- Ba2Ir2AlIn7 (P2/m): HSE06 E_f -0.53 eV per atom
- Fe2Rh4Pt3 (C2/m): PBEsol (remark: not the ground state) magnetic moment 0.76 μB per atom
- VHg2Ga (P4/mmm): r2SCAN compression modulus 110 GPa
- CoPt4Pd(110) surface (P4/mmm), 3.8 Å thick: r2SCAN mean nearest-neighbor separation 2.619 Å, slab thickness d between the centres of the outermost atoms 1.952 Å, shortest interatomic distance d_min 2.548 Å
- Mn2AgAl3(110) surface (P4/mmm), 7.8 Å thick: PBEsol+DMFT calculated band gap 0.00 eV
- TaNbMoMn (P4mm): PBEsol+DMFT largest local d moment surviving at long times in the paramagnet 0.268 μ_B, maximum short-time (τ = 0) d-shell moment 1.917 μ_B
- hexagonal delafossite YCuO2(11-20) surface, 3.5 Å thick: PBEsol EA 2.44 eV
- Ca3Ag2Zn (Cmmm): HSE06 density of states within about 0.4 eV of the Fermi energy 0.621 states/eV per atom
- Al5Se8, (001) film, about 10 Å thick: r2SCAN E_vac − EF 5.95 eV
- CoCuAgAl2 (Cmcm): WC (remark: doubtful: it includes the strain energy of another functional's geometry) ΔH_mix relative to CoCu2Al2 (I4/mmm) and CoAg2Al2 (I4/mmm) 28.17 meV/atom
- HfSn3Se8 (P-1), S substituting for Se (site 1 of 4), 1 in 16: rVV10 ΔE_sub -0.54 eV
- Ba2RuInO6 (Fm-3m), indium-site mercury, substitution level 1/4: r2SCAN+rVV10 (remark: not the ground state) calculated largest gap near EF 0.899 eV, calculated occupied-unoccupied gap 0.000 eV
- FrPbBi (Imm2), (100) surface, 10.3 Å film: HSE12 calculated direct band gap 1.530 eV
- Ni5AlSeS (Cmcm): mBEEF (remark: doubtful: it includes the strain energy of another functional's geometry) E_f -0.47 eV per atom
- Ca2ScSbO6 (P21/c), (010) surface, 11.3 Å film: r2SCAN+D3(BJ)-ATM γ_surf 1.69 J m⁻²
- arsenic trioxide (C2), atomically thin sheet, 2L: r2SCAN+D3(BJ) conduction-band effective mass 1.72 m_e
- La6PtSe5 (C2/m), neutral selenium vacancy (site 3 of 3), calculated in a cell of 36 atoms: GAM density of states within about 0.4 eV of the Fermi energy 1.313 states/eV per atom
- In2HfCl2Br4(110) surface (C2/m), 11.7 Å thick: HISS EA 3.28 eV
- LiZnCl3 (Cmc21): HSE03 calculated band gap 5.64 eV
- FeCo2PdNi4 (P-4m2), nickel-site gold (next to 4 Co, 4 Ni and 4 Pd), substitution level 1/16: PBEsol density of states within about 0.4 eV of the Fermi energy 1.125 states/eV per atom, spin polarization near the Fermi level -56.70 %, total magnetization of the cell 34.66 μ_B, maximum local spin moment 2.707 μ_B
- zircon-type hafnium silicate, hafnium-site ruthenium, substitution level 1/8: HSE06 (remark: doubtful) calculated largest gap near EF 2.688 eV [expt.: undoped HfSiO4 (amorphous): band gap 6.0 eV]
- CsInBr3 (P-1): MS1 (remark: doubtful: it includes the strain energy of another functional's geometry) E_f -1.37 eV per atom
- HgZnSn2Sb4 (I-4): r2SCAN+rVV10 calculated occupied-unoccupied gap 0.000 eV
- RhZn2Ga(0001) surface (P63/mmc), 7.9 Å thick: r2SCAN mean nearest-neighbor separation 2.490 Å, slab thickness d between the centres of the outermost atoms 6.282 Å, shortest interatomic distance d_min 2.439 Å
- ScRu2Ga2 (P4/mbm): MACE-MPA-0 (machine-learned potential) (remark: doubtful: the cell is unstable against strain in DFT) elastic constant C44 86.97 GPa, Poisson's ratio (Voigt–Reuss–Hill average) 0.322, longitudinal sound velocity vl (polycrystalline) 5.542 km s⁻¹, S-wave velocity of the polycrystalline material 2.837 km s⁻¹, θD from elastic constants 379.8 K
- GaAl3N2As2 (P3m1), neutral arsenic antisite on the gallium site, calculated in a cell of 32 atoms: r2SCAN (remark: doubtful: the result may have an error that comes from the set-up or the analysis) mean outward NN displacement Δr around the defect 0.186 Å
- In2AlPSb2 (P3m1), neutral indium antisite on the aluminum site (next to 4 Sb), vs. pure elements, 48 atoms/cell: PBEsol formation energy 0.19 eV
- Y2FeAl4Ge2 (I4/mmm), neutral Y vacancy, 36-atom cell: PBEsol density of states within about 0.4 eV of the Fermi energy 0.459 states/eV per atom
- Ir2Pd2Co3NiSi4 (Fmm2): SevenNet-l3i5 (machine-learned potential) E_f -0.55 eV per atom
- Cs2Sr2AsSb (P4mm), neutral cesium vacancy (14-fold site), calculated in a cell of 24 atoms: optB88-vdW (remark: doubtful: the moment doesn't fit the electron count, so bands are partly filled on this k-mesh) total magnetization of the cell 0.799 μ_B, maximum local spin moment 0.048 μ_B
- CoNi2, thin (001)-oriented layer, thickness ≈ 10 Å: PBEsol a 3.475 Å, b-axis length 3.475 Å, mean nearest-neighbor separation 2.403 Å, separation of the outermost nuclei along the surface normal 8.584 Å
- RuCo2NiPtAl5 (Amm2): HSE06 (remark: doubtful: it includes the strain energy of another functional's geometry) E_f -0.72 eV per atom